First-principles data

## NbFe2In (Fm-3m), +2% biaxial strain parallel to (110)
GGA-PBEsol results
density of states within about 0.2 eV of the Fermi level: 0.347 states/eV per atom
mean Fermi velocity: 1.685 10⁵ m/s
energy relative to the unstrained cell: 12.28 meV/atom
mean in-plane stress, positive in tension: 6.733 GPa

## MgZn3S2Se2 (R3m)
DFT-LDA results
density of states within about 0.2 eV of the Fermi level: 0.144 states/eV per atom

## TaVGa (Imma), -0.5% biaxial strain in the (100) plane
r2SCAN-L results
density of states within about 0.2 eV of the Fermi level: 0.714 states/eV per atom

## Hf3Sn (Pm-3m)
r²SCAN results
density of states within about 0.2 eV of the Fermi level: 0.794 states/eV per atom
mean Fermi velocity: 3.321 10⁵ m/s
Drude plasma energy (mean over directions): 3.649 eV
Drude plasma energy (in the basal plane): 3.639 eV
Drude plasma energy (along c): 3.669 eV
resistivity times mean free path, ρλ (mean over directions): 16.40 10⁻¹⁶ Ω m²

## VAu3Cu2 (P4/mmm)
HISS+SOC results
remark: not the ground state; doubtful
density of states within about 0.2 eV of the Fermi level: 0.369 states/eV per atom

## V4SnC2Se (P-6m2)
PBEsol+SOC results
density of states within about 0.2 eV of the Fermi level: 0.725 states/eV per atom

## ZrPt2Cu (I4/mmm)
rSCAN results
density of states within about 0.2 eV of the Fermi level: 0.382 states/eV per atom
mean Fermi velocity: 5.608 10⁵ m/s

## SrYZn2Ga2 (P-3m1)
r²SCAN results
density of states within about 0.2 eV of the Fermi level: 0.361 states/eV per atom
shear modulus (Hill average): 41.94 GPa
Young's modulus (Hill average): 101.0 GPa
elastic constant C11: 145.5 GPa
elastic constant C12: 21.77 GPa
elastic constant C13: 30.95 GPa

## Sc2TiPd3 (Cmmm)
r²SCAN results
density of states within about 0.2 eV of the Fermi level: 0.705 states/eV per atom

## MgYScPt2 (I-4m2), +1% biaxial strain parallel to (001)
r²SCAN results
density of states within about 0.2 eV of the Fermi level: 0.687 states/eV per atom
energy relative to the unstrained cell: 1.671 meV/atom
mean in-plane stress, positive in tension: 1.228 GPa

## V2Mn (I4/mmm), -0.5% biaxial strain parallel to (110)
r²SCAN results
density of states within about 0.2 eV of the Fermi level: 0.463 states/eV per atom
mean Fermi velocity: 5.167 10⁵ m/s
energy relative to the unstrained cell: 0.675 meV/atom
mean in-plane stress, positive in tension: -1.880 GPa

## CrGa (P213)
GGA-PBEsol results
remark: not the ground state; doubtful
density of states within about 0.2 eV of the Fermi level: 1.024 states/eV per atom